First-principles data

With rev-vdW-DF2//r²SCAN+rVV10, we obtain for the reaction Sc* + NH3(g) → Sc(NH3)* at a top Sc atom (originally bonded to 6 F) on ScF$_{3}$(100) (6-fold coordinated site) (simulation cell with a 1.62 nm² cross-section parallel to the surface) (remark: not checked against measurements; a state may be metastable) a reaction energy ΔE for taking up the ligand of -1.20 eV. Calculations on a defect pair of a vacant B site and As on the B site (VB–AsB) in zinc-blende boron arsenide (most favourable atomic arrangement for each defect charge) with HSE (remark: not checked against measurements) yield a V$_{rel}$ (q = 0) of 12.7 Å³, a lowest (most negative or least positive) strain derivative of the formation energy among defect orientations, (001) biaxial tension, q = 0 of -208 meV/%, a maximum dE_f/dε over defect orientations for biaxial tensile strain in the (001) plane, charge state 0 of -111 meV/%, a lowest slope of formation energy vs. tensile strain among defect orientations, uniaxial stress along [110], charge 0 of -127 meV/% and a dE_f/dε for uniaxial stress ∥ [110] (ε > 0 in tension, q = 0, max. over orientations) of -17 meV/%. Calculations on a free-standing wire, 0.43 nm across and running along [0001], of Al$_{3}$Cu$_{2}$ (P-3m1) (5 atoms per unit cell, composition Al$_{3}$Cu$_{2}$, T = 300 K, transport along the wire axis) with RPBE on rescaled r²SCAN geometries (remark: not checked against measurements) yield a ballistic conductance G with a rigid -0.2 eV shift of the Fermi level of 0.973 G₀, a ballistic conductance G with a rigid -0.1 eV shift of the Fermi level of 1.37 G₀, a ballistic conductance G with a rigid +0.1 eV shift of the Fermi level of 1.97 G₀ and a ballistic conductance G with a rigid +0.2 eV shift of the Fermi level of 1.31 G₀. Calculations on SiH3CH3 adsorbed on Si-terminated tetragonal WSi2(112) precovered with 4.8 CH3 per nm² (1.24 nm² cell) with rev-vdW-DF2 yield a C–H bond length in the adsorbate of 1.10 Å, a C–Si bond length in the adsorbate of 1.88 Å and a largest Si-H bond length inside the adsorbate of 1.50 Å. With RPBE//rev-vdW-DF2, we obtain for PCH$_{3}$* dissociating to CH$_{3}$* + P* on Al/Cu-terminated η2-CuAl(001) (b < c < a) an activation energy (E$_{a}$) relative to the adsorbed reactant state of 1.23 eV. With DD-PBE0 on HSE06 geometries, we obtain for a defect pair of F incorporated on the O sublattice and Cl incorporated on the O sublattice (FO–ClO) in monoclinic zirconia (P2$_{1}$/c) (charge -1, spin 1/2, on the O site with 3 Zr at a mean 2.09 Å and the O site with 3 Zr at a mean 2.09 Å, about C1 symmetry, nucleus: O with 4 Zr at 2.15 to 2.26 Å, 3.81 Å from the atom with the most spin) (remark: this charge is never the stable one) a ¹⁷O A$_{iso}$ of -0.82 MHz, an anisotropic part b of the ¹⁷O hyperfine interaction (A∥ = a$_{iso}$ + 2b) of -3.49 MHz, a ¹⁷O NQCC of -0.58 MHz and a ∫(ρ↑ − ρ↓) dV over the atom's Voronoi cell of 0.037 electrons. Calculations on the defect formed when C substituted on the Al site rearranges in Al$_{6}$Re (Cmcm) (initially on the 8e Al site) with r²SCAN + defect scattering theory (remark: not checked against measurements; only the initial slope, as a whole at.% may add far less; a host atom left its site as it relaxed; another form has nearly the same energy) yield an orientationally averaged specific residual resistivity (dilute limit) of 98.6 μΩ cm per at.%, a specific residual resistivity along the a axis (dilute limit) of 155 μΩ cm per at.%, a residual resistivity increase per at.% of defects along [010], dilute limit of 79.5 μΩ cm per at.% and a Δρ$_{0}$,c per at.% in the dilute limit of 60.9 μΩ cm per at.%. With RPBE on r²SCAN+rVV10 geometries, we obtain for a zero-bias MIM junction of FE Hf$_{0.5}$Zr$_{0.5}$O$_{2}$(001) (Pca2_1) with Mo(110) on both sides (8 cation planes thick, ordered alloy, bcc Mo strained to fit the film, abrupt single-domain model, polarization relative to cubic fluorite, Al replacing the metal in the top electrode's first plane, P pointing toward the top interface) (remark: not checked against measurements) a shift in the top-interface electron SBH from the unmodified interface's of -0.87 eV. Calculations on Cd incorporated on the Al sublattice (CdAl) in AlGa$_{3}$P$_{4}$ (P-43m) (ordered alloy, at the chemical-potential limit that minimizes the defect formation energy, μ_Cd = -0.07 eV and μ_Al = -1.23 eV referenced to the elements) with r²SCAN with HSE06 band edges (remark: not checked against measurements) yield a formation energy at the VBM for charge state 0 of 1.36 eV, a formation energy at the VBM for charge state -1 of 1.56 eV and a defect formation energy at mid-gap of 0.42 eV. Calculations on a suspended (111)-oriented film, 0.71 nm in thickness, of gold (Fm-3m) (3 layers of atoms, upper face decorated with ordered oxygen adatoms at an areal density of 6.8 nm⁻²) with r²SCAN (remark: this method missed its lab check on elements' work functions; partly reconstructed from the ideal cut; the adsorbed layer is unstable against desorbing as molecules) yield an average work function of the top and bottom surfaces of 5.78 eV. Calculations on the reaction Ca-O + HF → Ca-F + H-O of one molecule with one Ca-O bond in CaMgSi$_{2}$O$_{6}$ in non-crystalline form (for cleavage of one typical Ca–O bond of length 2.26 Å, Ca center bound to 6 O, departing O bound to 1 Si and 3 Ca, angles at O of 90°, 117° and 127° to the bond) with rev-vdW-DF2 on r²SCAN+rVV10 geometries (remark: the same calculation in r2SCAN+rVV10 missed its lab check on reaction energies; a learned potential made the glass; other bonds change too; the search is unsure in glasses with a metal; the molecule falls apart with no barrier; the attacked bond doesn't fully break; includes a lasting rearrangement of the glass) yield a ΔE$_{rxn}$ (vs. free molecule + empty glass, negative = favourable) of -0.01 eV. Calculations on adsorbed SiI$_{2}$N(CH$_{3}$)$_{2}$ on the Mo–Si-terminated t-MoSi$_{2}$(110) surface (t = tetragonal) with RPBE//rev-vdW-DF2 (remark: the same calculation in rev-vdW-DF2 missed its lab check; an adsorbate has partly split; some starts fell apart, so it may be short-lived) yield a formation energy relative to CH$_{4}$(g), NH$_{3}$(g), SiH$_{4}$(g), HI(g) and H$_{2}$(g) of -0.62 eV. With r²SCAN+rVV10 on rescaled r²SCAN geometries, we obtain for one iodine atom captured by a single vacancy in palladium (Fm-3m) (remark: not checked against measurements; run without spin, though r2SCAN would give the crystal moments; the small cell strains the interstitial, raising its energy) a log10 of the vacancy-to-host-atom ratio at which half of the iodine is trapped at 100 °C of -70.0, a log10 of the vacancy-to-host-atom ratio at which half of the iodine is trapped at 400 °C of -38.9 and a log10 of the vacancy-to-host-atom ratio at which half of the iodine is trapped at 800 °C of -24.4. With r²SCAN, we obtain for C_Al at an (a+c)-type threading mixed dislocation in aluminum nitride (P6$_{3}$mc) (1/3⟨11-23⟩ dislocation on (1-100), line parallel to [0001], energetically preferred core among those found, defect–defect distance along the line 10.0 Å) (remark: not checked against measurements) a core-site defect level (+1/-1) above bulk E$_{v}$ of 2.94 eV, a (+1/0) transition level above the bulk valence band maximum for the defect in bulk material of 3.25 eV and a (0/-1) transition level above the bulk valence band maximum for the defect in bulk material of 3.44 eV. Calculations on the reaction of SiH$_{3}$-SiH$_{3}$ with H2O in water breaking the Si-Si bond (Si cluster model) (microsolvated by 2 additional waters, in pure water, direct adduct-free channel) with r²SCAN-D4/SMD//B3LYP-D4 (remark: this method missed its lab check) yield a Gibbs free energy of activation ΔG‡ at 25 °C for the greatest climb from the reactants or any previously reached minimum of 138.5 kJ/mol and a per-bond log10 TST rate (rate in s⁻¹) in water alone at T = 25 °C of -11.5. With rev-vdW-DF2, we obtain for an ordered monolayer of the phosphonic acid C6H6F9O3P (R-PO(OH)2 → RPO3H* + H*, R = 1H,1H,2H,2H-perfluorohexyl, H* on a surface anion) on bare anatase TiO2(101) (2.07 molecules per nm², 2 per cell) (remark: this kind of calculation missed its lab check) a monolayer thickness (top atom of the uncoated surface to top atom of the molecules, excluding H) of 6.5 Å. With rev-vdW-DF2, we obtain for the reaction Co(CH2CHCH2)(CO)3* → Co(CO)3* + CH2CHCH2* on Si-terminated CoSi2(111) precovered with 8.1 Cl per nm² (1.49 nm² cell) (remark: the surface itself rearranges; a lower path may have been missed) a length of the breaking Co-C bond in the transition state of 2.85 Å, a transition-state imaginary-mode wavenumber with immobile slab atoms, sign dropped of 435 cm⁻¹, a Q$_{ads}$^TS (Bader, net) of -0.29 e and a ZPE correction to E$_{a}$,fwd of -0.07 eV. With ωB97M-V//ωB97X-D3(BJ), we obtain for gaseous GaH2(hmds) (name: (bis(trimethylsilyl)amido)dihydridogallium) a weight of N-centered 2p orbitals in the vertical-ionization hole orbital of 60 %, a weight of C-centered 2p orbitals in the vertical-ionization hole orbital of 24 %, a weight of Ga-centered 4p orbitals in the vertical-ionization hole orbital of 5 % and an rms radius of the orbital vacated by ionization without geometry relaxation of 2.0 Å. Calculations on Si$_{3}$Ge (space group P-4m2) with 4.17% of the Si atoms replaced by Pb (1.5×10²¹ cm⁻³) (ordered (non-random) alloy, ordered array of neutral dopants, site adjacent to 2 Si and 2 Ge atoms, undoped-host r2SCAN cell, site point group C2v, SOC off) with r²SCAN (remark: not checked against measurements; another form is close in energy, and other methods may prefer it) yield a free carriers per dopant in the host bands of 0.00. Calculations on gaseous NbCl5(PMe3)⁺ (doublet, cation of: pentachloro(trimethylphosphine)niobium) with ωB97X-D3(BJ) yield a minimum center–ligand bond length r(Nb–Cl) of 2.195 Å, a largest Nb–Cl separation between centre and ligand of 2.338 Å, a Nb–P distance of 3.155 Å, a smallest Cl–Nb–Cl bond angle of 86 deg, a widest Cl–Nb–Cl angle of 155 deg and a smallest Cl–Nb–P bond angle of 66 deg. Calculations on an O atom (bonded to 1 In and 2 Ga; 2.99 Å from the defect) at an O vacancy (charge 0; the missing O was bonded to 1 In, 1 Ga and 1 Zn; nearest metals Ga at 1.5 Å, In at 1.6 Å, Zn at 2.2 Å, Ga at 3.3 Å and Ga at 3.6 Å) in a-InGaZnO (In:Ga:Zn = 1:4:1) with LAK on r²SCAN geometries (remark: such values missed their lab check; a learned potential made the glass) yield a ¹⁷O C_Q of 5.03 MHz. Calculations on the band of the rock of CH3 bonded to Si (mixed with the antisymmetric Si-C stretch of CH3 bonded to Si; the 3rd highest in wavenumber of 3 such; 2 modes per cell) at the reacting site after the step SiMe3(NMe2) → SiMe3* + NMe2* on bare Ag(111) surface (cell covering 1.2 square nanometres) with r²SCAN+rVV10 (remark: not checked against measurements; the product may have lower forms) yield an absolute IR intensity A per cell (E-field perpendicular to the surface) of 0.1 km/mol. Calculations on gaseous (SiH3)2O (name: disiloxane) with binary-encounter-Bethe (BEB) theory on G0W0 levels//ωB97X-D3(BJ) (remark: this method missed its lab check) yield a peak total electron-impact ionisation cross-section of 9.88 Å². With RPBE on rev-vdW-DF2 geometries, we obtain for one calcium atom on free-standing monolayer 1H-TaS$_{2}$ with oxygen in place of one sulfur of the upper face (remark: not checked against measurements) an E$_{b}$(top→bottom) through the sheet, referenced to the landing site of 5.18 eV and a bottom-to-top penetration barrier (E$_{b}$) from the as-landed adsorbed state of 4.77 eV.